Calculated properties

[hybrid DFT (HSE06)] Cs2Sn2O3 in R-3m, #166, Ba_Cs center (site 2 of 2), dopant: Ba, 12.5%: theoretical widest gap near the Fermi level = 1.445 eV, theoretical gap between filled and empty levels = 0.000 eV